DFT results

* 3C-SiC (F-43m), carbon vacancy defect (VC), 3C polytype, charge +1, spin 1/2, about Cs symmetry, nucleus: C with 4 Si at 1.86 to 1.90 Å, 3.57 Å from the atom with the most spin, mean of 4 alike: r²SCAN on HSE06 geometries (remark: in a test radical the isotropic part was over 25% off the all-electron value) isotropic ¹³C hyperfine coupling a 18.8 MHz, axial ¹³C hyperfine coupling b (A∥ = a + 2b) 2.94 MHz